## C8H24AuIP2 (Cmcm)
r2SCAN+rVV10 results
nearest-neighbour C–H distance: 1.09 angstrom
nearest-neighbour C–P distance: 1.80 angstrom
nearest-neighbour Au–C distance: 2.10 angstrom
nearest-neighbour H–I distance: 2.91 angstrom